DFT results

Fe2P-type BaI2 by r2SCAN+rVV10 → ΔE_f -2.10 eV atom⁻¹ [expt.: BaI2 (PbCl2 type, Pnma): formation enthalpy -605 kJ/mol]
Ba2H7O7Tl [C2/c, no. 15] by r2SCAN → ΔE_f -1.55 eV atom⁻¹
MgAu2F8 [P21/c] by r2SCAN → ΔE_f -1.92 eV atom⁻¹
Ba2O10Ru3 [C2/m, no. 12] by r2SCAN → ΔE_f -1.70 eV atom⁻¹
CsNiCl3 [P63/mmc] by r2SCAN+U+rVV10 → ΔE_f -1.61 eV atom⁻¹
SrDy2S4 [Pnma] by r2SCAN → ΔE_f -2.46 eV atom⁻¹
Ni5O15Sr6 [R32, no. 155] by r2SCAN+U → ΔE_f -2.01 eV atom⁻¹
O6RhSmSr3 [R-3c, no. 167] by r2SCAN → ΔE_f -2.77 eV atom⁻¹
La2O5Zr [Pnma, no. 62] by r2SCAN → ΔE_f -3.74 eV atom⁻¹
α-cristobalite GeO2 by r2SCAN → ΔE_f -1.75 eV atom⁻¹ [expt.: GeO2 (phase not stated): formation enthalpy -536.8 kJ/mol (298 K)]
Hg4SeTe3 [Pmn21, no. 31] by r2SCAN+rVV10 → ΔE_f -0.17 eV atom⁻¹
F5OTi2 [Imm2, no. 44] by r2SCAN+U → ΔE_f -3.57 eV atom⁻¹
CdSnTe4Tl2 [I-42m, no. 121] by r2SCAN+rVV10 → ΔE_f -0.38 eV atom⁻¹
double perovskite Ba2O6ReZn by r2SCAN → ΔE_f -2.40 eV atom⁻¹
AgInCr4S8 [F-43m] by r2SCAN → ΔE_f -0.95 eV atom⁻¹
GeOSe [P21/c, no. 14] by r2SCAN+rVV10 → ΔE_f -1.00 eV atom⁻¹